Calculated properties

Mg atom occupying an Ta site in amorphous Ta75Si25, avg. over sites by PBEsol on r²SCAN geometries (remark: not checked against measurements; a learned potential made the glass; some hops end in hardly any well; sites were chosen for an easy hop of the host's atom) -> barrier to hop into a neighbouring Ta vacancy 0.13 eV, activation energy of the vacancy hop relative to Ta's own (barrier difference less binding) -0.67 eV